| Compound | Symmetry | System | Theory | γ_surf [J m-2] |
|---|---|---|---|---|
| Cu₆La₂Ca | #191 | (0001) face | DFT-r2SCAN | 1.08 |